DFT results

DFT-HSE06 gives In substituting for Ge (next to 1 C) in SnGe4C [Cm] (4.17% In) a density of states within about 0.4 eV of the Fermi level of 0.082 states/eV per atom.

DFT-r2SCAN gives a neutral magnesium-site vacancy (next to 6 Ga, 2 In and 4 Mg) in Ga5InMg6 [C2/m, #12] (24-site supercell, all Δμ = 0 relative to the elemental phases) a formation energy of 0.6 eV.

r2SCAN+D3(BJ) predicts that a 2D sheet of ordered W0.75Mo0.25S2 [Pm, #6] (2-layer) has an electron effective mass of 0.36 m_e.

r2SCAN+D3(BJ) predicts that the (010) facet of In4La3Mg2 [C2/m, #12] (t_film = 9.9 Å) has a density of states within about 0.2 eV of the Fermi level of 0.684 states/eV per atom.